## Ta2Nb2AsN3 in Pmm2
PET-OMat-S (machine-learned potential) results
ΔE_f: -0.79 eV per atom

## WNb3CN2 in #44
r²SCAN+SOC results
ΔE_f: -0.77 eV per atom

## GaInRbCsO4 in #82
r²SCAN results
ΔE_f: -1.83 eV per atom

## Al2AgRu2Ti in #65
GGA-PBEsol results
ΔE_f: -0.48 eV per atom

## Mn3Pt in Pm-3m
GGA-PBEsol results
ΔE_f: -0.08 eV per atom

## AlTaW2 in #131
GGA-PBEsol results
ΔE_f: -0.12 eV per atom

## Mo2TiVTe8 in #25
LDA results
remark: doubtful: it includes the strain energy of another functional's geometry
ΔE_f: -0.32 eV per atom

## Cs2AuCl in P4/mmm
SevenNet-l3i5 (machine-learned potential) results
ΔE_f: -1.12 eV per atom

## TiZrHf2N2 in #38
PET-MAD-S 1.6 (machine-learned potential) results
ΔE_f: -1.38 eV per atom

## Bi3Sn in #166
GGA-PBEsol results
ΔE_f: 0.02 eV per atom

## Ba3Pb3Sr2Ta4O18 in P-6
SevenNet-0 (machine-learned potential) results
ΔE_f: -2.64 eV per atom

## Nb2TiN in #129
GGA-PBEsol results
ΔE_f: -0.86 eV per atom